{"formula": "cubic Al1 Co1", "sg": "Pm-3m", "case": "with the lattice vectors of TiCo", "xc": "PW91", "net magnetic moment μ [μ_B/atom]": 0.00}